At the PBEsol level, the (110) surface of In2Si2O7 (C2/m) (10.5 Å film) shows a conduction band minimum below the vacuum level of 5.24 eV.

At the r2SCAN level, the vacancy-ordered double perovskite Cs₂SnI₆ (111) surface (film thickness 13.9 Å) shows a conduction band minimum below the vacuum level of 5.29 eV.

According to PBE, the (001) surface of CdSb4 (P21/c) (4.5 Å film) has a conduction band minimum below the vacuum level of 3.74 eV.

At the r2SCAN level, the (111) surface of C (Fd-3m) (10.3 Å film, hydrogen-capped) shows a conduction band minimum below the vacuum level of 0.44 eV.

According to PBEsol, the YScInN₃ (110) surface (I4mm, #107) (film thickness 9.4 Å) has a conduction band minimum below the vacuum level of 2.87 eV.

According to r2SCAN+D3(BJ), a freestanding sheet of VMoO₅ (P4/n, #85) (thickness of 2 layers) has a conduction band minimum below the vacuum level of 5.76 eV.

According to PBE+D3(BJ), the Ga₃AsSb₂ (100) surface (I4̄m2, #119) (film thickness 4.2 Å) has a conduction band minimum below the vacuum level of 3.95 eV.

According to PBE, the (10-10) surface of Hg2SSe (P63mc) (11.3 Å film) has a conduction band minimum below the vacuum level of 5.14 eV.